DFT results

Compound; Case; Method; Result
reactant complex of the gas-phase ligand exchange Mo(CH2CHCH2)Cp(CO)2 + Zn(C2H5)2 → Mo(C2H5)Cp(CO)2 + Zn(CH2CHCH2)(C2H5); singlet; ωB97X-D3(BJ); "Zn-C bond distance (bond that forms during the reaction) 2.47 Å; bond order (Mayer) of the Zn–C bond formed on going from reactants to products 0.54"
gaseous ZnMe(OSiMe3); -; PBE0-D3(BJ); "Zn-C bond distance, center to ligand 1.902 Å; Zn-O bond distance, center to ligand 1.755 Å; IAO atomic charge at the Zn centre 1.29 e; Bader charge of the central Zn atom 1.00 e"